Crystal & Theory & Remark & Reaction energy (each species adsorbed separately) [eV] \\
\hline
conversion of surface-bound cyclo[C(CH$_{2}$CH$_{3}$)(O)CHCHCHCHCH] to cyclo[C(CH$_{2}$CH$_{3}$)(O)CCHCHCHCH] by O adatoms, with OH* as co-product, on Mo(321) & optB88-vdW//rev-vdW-DF2 & not checked against measurements & 0.52 \\